Computed values

| formula | symmetry | system | functional | calculated lowest direct bandgap [eV] |
|---|---|---|---|---|
| Al1 As5 B2 Ga2 | Cm, no. 8 | +0.5% biaxial strain in the (010) plane | DFT-PBEsol | 0.245 |
| ordered Mg0.5Zn0.5Se0.75Te0.25 | C2, no. 5 | - | vdW-DF-C09 | 1.918 |
| ZnHfO3 | R-3 | - | hybrid DFT (HSE06) | 6.102 |
| Al4 As1 B3 N8 | P3m1, no. 156 | - | N12-SX | 1.832 |
| Ca1 La2 O6 Zr1 | R3, no. 146 | on the lattice of CaY2ZrO6 | B1WC | 6.107 |
| K1 S2 Se2 Si1 Y1 | P21, no. 4 | - | DFT (LDA) | 2.327 |
| C6H10Cl4N4Pt | P-1, no. 2 | at 1.5 GPa | DD-RSH-CAM | 6.257 |
| Re1 S1 Te1 | F-43m, no. 216 | +3% uniaxial strain along [110], other dimensions held | SCAN0 | 1.626 |